PBEsol predicts that ZnO (wurtzite), Mg content 33.3% of cation sites ((0001) film at +3% biaxial strain, one quasi-random Zn32Mg16O48 cell, uniform polarization reversal through the layered hexagonal structure) has a half the switched polarization along c of 68.2 μC/cm².
PBEsol predicts that wz-AlN with Sc on 41.7% of all cation sites, added plane by plane to adjacent (0001) layers (stress-free, Al28Sc20N48 cell, uniform polarization reversal through the layered hexagonal structure) has a half the switched polarization along c of 113.2 μC/cm².
r2SCAN predicts that AlN (wurtzite), Sc content 27.1% of cation sites ((0001) film at 0% biaxial strain, one quasi-random Al35Sc13N48 cell, uniform polarization reversal through the layered hexagonal structure) has a half the switched polarization along c of 116.5 μC/cm².
LDA gives AlN (wurtzite), Sc content 33.3% of cation sites ((0001) film at -3% biaxial strain, one quasi-random Al32Sc16N48 cell, uniform polarization reversal through the layered hexagonal structure) a half the switched polarization along c of 129.6 μC/cm².
r2SCAN predicts that Al0.83Sc0.17N (wurtzite), Y content 2.08% of cation sites (stress-free, one quasi-random Al39Sc8YN48 cell, uniform polarization reversal through the layered hexagonal structure) has a half the switched polarization along c of 122.7 μC/cm².
PBEsol predicts that wurtzite-type AlN ((0001) film at +3% biaxial strain, uniform polarization reversal through the layered hexagonal structure) has a half the switched polarization along c of 119.1 μC/cm².
r²SCAN+rVV10 predicts that wurtzite GaN with B on 8.33% of the cation sites ((0001) film at -3% biaxial strain, one quasi-random Ga44B4N48 cell, uniform polarization reversal through the layered hexagonal structure) has a half the switched polarization along c of 150.8 μC/cm², a mean anion travel with respect to the cation sublattice of 1.346 angstrom and an average dynamical charge per anion along the switching path of -2.88 e.
r2SCAN gives Al0.75Sc0.25N (wurtzite), B content 4.17% of cation sites (stress-free, one quasi-random Al34Sc12B2N48 cell, uniform polarization reversal through the layered hexagonal structure) a half the switched polarization along c of 117.5 μC/cm².
r²SCAN+rVV10 predicts that wurtzite GaN in which Zn replaces 8.33% of the cations and O replaces 8.33% of the anions (stress-free, one quasi-random Ga44Zn4N44O4 cell, uniform polarization reversal through the layered hexagonal structure) has a half the switched polarization along c of 129.8 μC/cm², a mean anion travel with respect to the cation sublattice of 1.277 angstrom and an average dynamical charge per anion along the switching path of -2.88 e.
r²SCAN+rVV10 gives wurtzite Ga0.75Sc0.25N with Al on 33.3% of the cation sites (stress-free, one quasi-random Ga20Al16Sc12N48 cell, uniform polarization reversal through the layered hexagonal structure) a half the switched polarization along c of 119.8 μC/cm², a mean anion travel with respect to the cation sublattice of 1.161 angstrom and an average dynamical charge per anion along the switching path of -3.00 e.
LDA predicts that GaN (wurtzite), Y content 33.3% of cation sites ((0001) film at -2% biaxial strain, one quasi-random Ga32Y16N48 cell, uniform polarization reversal through the layered hexagonal structure) has a half the switched polarization along c of 119.2 μC/cm².
LDA predicts that the wurtzite polymorph of Ga0.75Sc0.25N with 4.17 vacancies per 100 cation sites charge-balanced by 4.17 vacancies per 100 N sites (stress-free, one quasi-random Ga34Sc12N46 cell, uniform polarization reversal through the layered hexagonal structure) (remark: includes an atom's hop to another site) has a half the switched polarization along c of 123.4 μC/cm².